Calculations on H2 adsorbed on methylated amorphous SiO2 (a model of SiOCH), with 2.8 Si-CH3 and 1.4 OH per nm², carrying the product of Ru(chd)(CO)3 → Ru(chd)(CO)2* + CO (1.45 nm² cell) with transition-state theory on optB88-vdW//r²SCAN+rVV10 (remark: not checked against measurements; one patch of a glass that a learned potential made; the slab may have a lower form) yield an Arrhenius parameter Ea of molecular desorption at 250 °C of 0.03 eV, a log10 of the molecular desorption rate constant in s⁻¹ at 150 °C of 11.8, a log10 of the molecular desorption rate constant in s⁻¹ at 250 °C of 11.9, a log10 of the molecular desorption rate constant in s⁻¹ at 350 °C of 11.9 and a log10 of the molecular desorption rate constant in s⁻¹ at 450 °C of 11.9. With transition-state theory on HSE06-D3(BJ)//r²SCAN+rVV10, we obtain for HfCl4 adsorbed on a full inhibitor layer of HCOOH (bound by HCOOH + OH* → CHO2* + H2O; 6.7 per nm²), less one molecule per cell, on OH-terminated amorphous HfO2 (6.7 OH nm⁻²) (1.19 nm² cell) (remark: not checked against measurements; one patch of a glass that a learned potential made; with estimated vibrations) an Arrhenius parameter Ea of molecular desorption at 250 °C of 1.37 eV, a log10 of the molecular desorption rate constant in s⁻¹ at 150 °C of 1.9, a log10 of the molecular desorption rate constant in s⁻¹ at 250 °C of 5.0 and a log10 of the molecular desorption rate constant in s⁻¹ at 350 °C of 7.1. Calculations on bis(cyclopentadienyl)dimethylhafnium adsorbed on a full inhibitor layer of acetic acid (bound by AcOH + NH2* → C2H3O2* + NH3; 4.3 per nm²) on amorphous Si3N4 with 4.3 NH2 and 4.3 NH per nm² (1.16 nm² cell) with transition-state theory on rev-vdW-DF2//r²SCAN+rVV10 (remark: not checked against measurements; one patch of a glass that a learned potential made; the slab has a lower form; with estimated vibrations) yield an Arrhenius parameter Ea of molecular desorption at 250 °C of 0.64 eV, a log10 of the molecular desorption rate constant in s⁻¹ at 150 °C of 10.2, a log10 of the molecular desorption rate constant in s⁻¹ at 250 °C of 11.7 and a log10 of the molecular desorption rate constant in s⁻¹ at 350 °C of 12.6. With transition-state theory on optB88-vdW//r²SCAN+rVV10, we obtain for MoOCl4 adsorbed on a full inhibitor layer of acetylacetone (enol) (bound by Hacac + OH* → C5H7O2* + H2O; 3.6 per nm²), less one molecule per cell, on amorphous Al2O3 with 7.2 OH per nm² (1.11 nm² cell) (remark: not checked against measurements; a better pose may have been missed; one patch of a glass that a learned potential made; the slab has a lower form; with estimated vibrations) an Arrhenius parameter Ea of molecular desorption at 400 °C of 0.79 eV, a log10 of the molecular desorption rate constant in s⁻¹ at 250 °C of 9.0, a log10 of the molecular desorption rate constant in s⁻¹ at 400 °C of 10.7 and a log10 of the molecular desorption rate constant in s⁻¹ at 550 °C of 11.7. Calculations on HfCl4 adsorbed on a full inhibitor layer of aniline (bound by aniline → C6H6N* + ½ H2; 2.6 per nm²), less one molecule per cell, on clean (110) facet of Mo (1.54 nm² cell) with transition-state theory on optB88-vdW//r²SCAN+rVV10 (remark: not checked against measurements; with estimated vibrations) yield an Arrhenius parameter Ea of molecular desorption at 250 °C of 2.46 eV, a log10 of the molecular desorption rate constant in s⁻¹ at 150 °C of -12.2, a log10 of the molecular desorption rate constant in s⁻¹ at 250 °C of -6.6 and a log10 of the molecular desorption rate constant in s⁻¹ at 350 °C of -2.8. With transition-state theory on optB88-vdW//r²SCAN+rVV10, we obtain for RuO4 adsorbed on (2×2) oxygen-covered Ru(0001) surface (¼ ML in threefold hcp sites) (1.01 nm² cell) (remark: not checked against measurements; a lower, reacted state exists) an Arrhenius parameter Ea of molecular desorption at 250 °C of 3.09 eV, a log10 of the molecular desorption rate constant in s⁻¹ at 150 °C of -19.8, a log10 of the molecular desorption rate constant in s⁻¹ at 250 °C of -12.7, a log10 of the molecular desorption rate constant in s⁻¹ at 350 °C of -8.0 and a log10 of the molecular desorption rate constant in s⁻¹ at 450 °C of -4.6. With transition-state theory on optB88-vdW//r²SCAN+rVV10, we obtain for bis(tert-butylimido)bis(dimethylamido)molybdenum adsorbed on a full inhibitor layer of butanethiol (bound by BuSH → C4H9* + S* + ½ H2; 2.7 per nm²), less one molecule per cell, on clean (110) facet of W (1.48 nm² cell) (remark: not checked against measurements; with estimated vibrations) an Arrhenius parameter Ea of molecular desorption at 250 °C of 1.18 eV, a log10 of the molecular desorption rate constant in s⁻¹ at 150 °C of 5.7, a log10 of the molecular desorption rate constant in s⁻¹ at 250 °C of 8.4 and a log10 of the molecular desorption rate constant in s⁻¹ at 350 °C of 10.2. With transition-state theory on rev-vdW-DF2//r²SCAN+rVV10, we obtain for acetic acid adsorbed on clean (0001) facet of Co (0.84 nm² cell) (remark: this method missed its lab check on desorption) an Arrhenius parameter Ea of molecular desorption at 250 °C of 0.64 eV, a log10 of the molecular desorption rate constant in s⁻¹ at 150 °C of 8.8, a log10 of the molecular desorption rate constant in s⁻¹ at 250 °C of 10.3, a log10 of the molecular desorption rate constant in s⁻¹ at 350 °C of 11.3 and a log10 of the molecular desorption rate constant in s⁻¹ at 450 °C of 12.0. With transition-state theory on optB88-vdW//r²SCAN+rVV10, we obtain for tetrakis(dimethylamido)hafnium adsorbed on a full inhibitor layer of butyl(dimethylamino)dimethylsilane (bound by SiMe2(nBu)(NMe2) → SiC8H20N* + ½ H2; 1.3 per nm²), less one molecule per cell, on clean (111) facet of Cu (1.48 nm² cell) (remark: not checked against measurements; with estimated vibrations) an Arrhenius parameter Ea of molecular desorption at 250 °C of 1.28 eV, a log10 of the molecular desorption rate constant in s⁻¹ at 150 °C of 7.0, a log10 of the molecular desorption rate constant in s⁻¹ at 250 °C of 10.0 and a log10 of the molecular desorption rate constant in s⁻¹ at 350 °C of 11.9. Calculations on H2 adsorbed on TiN(111), with a full layer of O in the places of the next N, and H on one O in three, carrying the product of O-H* + RuO4 → O* and (RuO4·H)* (0.93 nm² cell) with transition-state theory on optB88-vdW//r²SCAN+rVV10 (remark: not checked against measurements; a structure isn't fully relaxed; includes a rearrangement of the surface; the adsorbed molecule has a nearly broken bond; the reference surface relaxed to a lower form) yield an Arrhenius parameter Ea of molecular desorption at 250 °C of 0.85 eV, a log10 of the molecular desorption rate constant in s⁻¹ at 150 °C of 5.6, a log10 of the molecular desorption rate constant in s⁻¹ at 250 °C of 7.5, a log10 of the molecular desorption rate constant in s⁻¹ at 350 °C of 8.8 and a log10 of the molecular desorption rate constant in s⁻¹ at 450 °C of 9.8. With transition-state theory on HSE06-D3(BJ)//r²SCAN+rVV10, we obtain for MoCl5 adsorbed on a full inhibitor layer of acetylacetone (enol) (bound by Hacac + OH* → C5H7O2* + H2O; 3.1 per nm²) on amorphous Ta2O5 with 4.7 OH per nm² (1.27 nm² cell) (remark: not checked against measurements; one patch of a glass that a learned potential made; the slab has a lower form; with estimated vibrations) an Arrhenius parameter Ea of molecular desorption at 400 °C of 0.96 eV, a log10 of the molecular desorption rate constant in s⁻¹ at 250 °C of 7.7, a log10 of the molecular desorption rate constant in s⁻¹ at 400 °C of 9.8 and a log10 of the molecular desorption rate constant in s⁻¹ at 550 °C of 11.0.